Simulation summary

When Mn-substituted 2H-WSe2 (P63/mmc, 4.17% of W replaced, N_Mn = 6.7×10²⁰ cm⁻³) (3D bulk layered phase, charge-neutral ordered dopants, undoped r2SCAN+rVV10 cell, mm2 dopant site, no spin-orbit) is calculated with LAK on r²SCAN+rVV10 geometries (remark: not checked against measurements; another form is close in energy, and other methods may prefer it), the shift on doping of the fourth-lowest level into which the conduction band edge splits (majority spin) is 0.269 eV and the spectral weight of the fourth-lowest level into which the conduction band edge splits (majority spin) is 15 %.